First-principles data

Formula	Symmetry	Case	Method	Remark	Result
zinc-blende GeSi	F-43m	Er on Si's site	r2SCAN with HSE06 band edges	4f levels left out	(1+/0) level relative to the valence band maximum 0.22 eV; (1+/0) level's depth below the conduction band minimum 0.88 eV; (0/1−) level relative to the valence band maximum 0.47 eV; (0/1−) level's depth below the conduction band minimum 0.63 eV
Sr2GeO4	Fddd	Ge vacancy	HSE06	-	(3+/2+) level relative to the valence band maximum 0.07 eV; (2+/1+) level relative to the valence band maximum 1.50 eV
monoclinic ZrO2	-	N–Sr defect pair (N_O–Sr_Zr)	PBE0	N_O–Sr_Zr(+5) may not be converged	(5+/3+) level relative to the valence band maximum 0.87 eV
TlBiS2	R-3m	Cr on Bi's site	DD-RSH-CAM	-	(0/1−) level relative to the valence band maximum 0.45 eV; (0/1−) level's depth below the conduction band minimum 0.23 eV